F-terminated amorphous HfO₂ (6.7 F nm⁻²), F atom (bonded to H, and to Hf of the surface; donating an H bond to F) of intact adsorbed HF, surface coverage 0.84 nm⁻² by PBEsol ΔSCF on r2SCAN+rVV10 geometries (remark: not checked against measurements; one small patch, and a learned potential made the glass; the surface is metastable, as it has a lower form; at best metastable, as a reacted form is lower; a bond of the surface opens) → F 1s BE shift (reference: F attached to H in HF vapor) -1.53 eV